Calculated properties

Formula, Space group, System, Theory, Work function φ [eV]
cubic HfOs(211) slab, No. 221, -, r2SCAN meta-GGA, 3.59
hexagonal BaNiAs(11-20) slab, No. 194, spin-restricted, DFT (PBE), 2.96
cubic Li₂PtSb(110) slab, No. 216, -, r2SCAN+rVV10, 4.15
tetragonal Re₅Si₃(110) slab, No. 140, -, r2SCAN meta-GGA, 4.98
Ir2Be, I4/mcm, (112) surface, DFT (PBE), 5.20
B2 IrAl(211) slab, -, -, r2SCAN+rVV10, 4.69
tetragonal Rb₄LiSiO₄(130) slab, No. 82, -, DFT (PBE), 1.52
cubic YWTc₂(110) slab, No. 225, -, r2SCAN+rVV10, 3.91
MgHg, Pm-3m, (211) surface, r2SCAN meta-GGA, 3.95
antiperovskite Sr₃SnO(110) slab, No. 221, -, DFT (PBE), 1.83
L12 Zr₃Al(111) slab, -, -, r2SCAN+rVV10, 4.21
cubic CeRh₃(221) slab, No. 221, -, DFT (PBE), 3.70
hexagonal MgAu₂Ga(10-11) slab, No. 194, -, r2SCAN meta-GGA, 3.99
YPdBi, P4/nmm, (001) surface, r2SCAN+rVV10, 3.27
tetragonal LaNiGe(001) slab, No. 129, spin-restricted, r2SCAN+rVV10, 2.23
tetragonal SrNi₂Ge₂(112) slab, No. 139, spin-restricted, r2SCAN meta-GGA, 3.70